DFT (PBE) run on Ba2ZrSnO6 (Fm-3m), V substituting for Zr, 1 in 4 finished: lattice parameter a = 8.362 Å, average of the 6 shortest interatomic distances from the doping site = 2.007 Å, lattice volume change on a per-atom basis = -1.950 %
DFT (PBEsol) run on Ga3Al2As4Sb (R3m) finished: lattice parameter a = 4.078 Å, c lattice constant = 50.02 Å, density = 4.733 g/cm^3, mean nearest-neighbor separation = 2.473 Å, shortest interatomic contact = 2.453 Å
PBE+D3(BJ) run on ZrTe2 (P-3m1) finished: lattice parameter a = 3.877 Å, c lattice constant = 6.540 Å; vs measured: a = 3.952, c = 6.66 Å (hexagonal)
r2SCAN meta-GGA run on Sr2HfSnO6 (C2/m, monoclinic) finished: lattice parameter a = 9.943 Å, unit-cell edge length b = 5.755 Å, c lattice constant = 5.781 Å
r2SCAN meta-GGA run on Cd2HgF6 (P-3m1, trigonal), indium-for-cadmium substitution, 1 out of 8 finished: lattice parameter a = 3.849 Å, c lattice constant = 9.555 Å, average of the 8 shortest interatomic distances from the doping site = 2.219 Å, lattice volume change on a per-atom basis = 0.589 %
DFT-LDA run on stishovite (SiO2) (P42/mnm), Nb substituting for Si, 1 in 8 finished: lattice parameter a = 4.239 Å, c lattice constant = 2.746 Å, average of the 6 shortest interatomic distances from the doping site = 1.966 Å, lattice volume change on a per-atom basis = 6.525 %
DFT (PBEsol) run on ordered Na0.5Li0.5AlSe2 (C222_1, orthorhombic) finished: lattice parameter a = 9.136 Å, unit-cell edge length b = 9.609 Å, c lattice constant = 9.165 Å
DFT-LDA run on NbWMo (Fmm2, orthorhombic) finished: lattice parameter a = 3.159 Å, unit-cell edge length b = 4.487 Å, c lattice constant = 13.40 Å, density = 13.03 g/cm^3, mean nearest-neighbor separation = 2.701 Å, shortest interatomic contact = 2.679 Å
DFT (PBE) run on ordered Mg0.25Cd0.25Zn0.5S (R3m, rhombohedral) finished: lattice parameter a = 3.972 Å, c lattice constant = 39.22 Å
DFT (PBE) run on ordered Al0.4Ga0.6As (Cm, monoclinic), germanium-for-aluminum substitution (site 2 of 2), 1 out of 6 finished: lattice parameter a = 7.102 Å, unit-cell edge length b = 4.099 Å, c lattice constant = 16.73 Å, average of the 4 shortest interatomic distances from the doping site = 2.544 Å, lattice volume change on a per-atom basis = 1.285 %
DFT-LDA run on GeP (germanium phosphide), tellurium-for-phosphorus substitution (site 1 of 3) in a sheet, 1 out of 18 finished: lattice parameter a = 3.632 Å, unit-cell edge length b = 20.97 Å, thickness d from the bottommost to the topmost atom = 4.916 Å, average of the 3 shortest interatomic distances from the doping site = 2.647 Å, ΔA_atom/A_atom = 1.509 %
DFT (PBEsol) run on Zr5C2N3 (R-3m, rhombohedral), hafnium-for-zirconium substitution (site 3 of 3), doped with 6.67% hafnium finished: lattice parameter a = 3.257 Å, c lattice constant = 39.74 Å, average of the 6 shortest interatomic distances from the doping site = 2.238 Å, lattice volume change on a per-atom basis = -0.246 %